{"compound": "RaHgTeS", "space_group": "#36", "system": "gap: own, wavelength: 589, thickness: 500", "method": "r2SCAN with independent particles and r2SCAN's gap, at long wavelengths", "long-wave refractive index by independent particles": 2.79, "long-wave birefringence by independent particles": 0.394}
{"compound": "CsCoTi2O6", "space_group": "P-31m", "method": "the Bethe-Salpeter equation (on r2SCAN's bands)", "binding energy of the lowest singlet exciton by the Bethe-Salpeter equation [eV]": 1.898, "height of the first bright exciton above the lowest singlet [meV]": 1074, "separation of the lowest singlet from the first that isn't dark [meV]": 1074, "total oscillator strength of the first bright exciton [per nm³]": 0.75, "best-polarised oscillator strength of the first bright exciton [per nm³]": 1.1, "height of the lowest singlet exciton above the lowest triplet [meV]": 655.1}